| Crystal | Symmetry | Method | Electronic DOS at the Fermi energy [per eV per atom] |
|---|---|---|---|
| Sn4Cu2NbZr | P4mm | r²SCAN | 0.24 |